With r2SCAN+rVV10, we obtain for TmAu(110)/ScBO3(10-11) (remark: this method failed a lab check: work of separation) a work of separation of 1.45 J/m².
With r2SCAN+rVV10, we obtain for BaPd(010)/SrCN2(01-12) (remark: this method failed a lab check: work of separation) a work of separation of 0.418 J/m².
With r2SCAN+rVV10, we obtain for hexagonal CdSe(10-10)/CaO(100) a work of separation of 0.532 J/m², a shortest distance across of 2.28 Å and an interface dipole of 1.78 eV.
Calculations on In(101)/Hf(10-11), lattice match 3 with r2SCAN+rVV10 yield a work of separation of 2.92 J/m², a shortest distance across of 3.08 Å and a contact potential of -0.0918 eV.
With r2SCAN+rVV10, we obtain for C-type Pr2O3(100)/NaF(100) a work of separation of 1.13 J/m², a shortest distance across of 2.13 Å and an interface dipole of -1.38 eV.
With r2SCAN+rVV10, we obtain for Ir3Si4(100)/WC(10-10), lattice match 2 a work of separation of 3.38 J/m², a shortest distance across of 1.84 Å and a contact potential of -0.674 eV.
With r2SCAN+rVV10, we obtain for Sr2NBr(10-14)/WSe2(0001), lattice match 2 a work of separation of 0.419 J/m², a shortest distance across of 3.29 Å and an interface dipole of -0.815 eV.
With r2SCAN+rVV10, we obtain for HfS2(0001)/K2S3(110) a work of separation of 0.266 J/m², a shortest distance across of 3.22 Å and an interface dipole of 1.42 eV.